Calculated properties

orthorhombic GaInNAs in Pmn2₁ | HSE06 (remark: without LO-TO splitting) | highest zone-center phonon 584 cm-1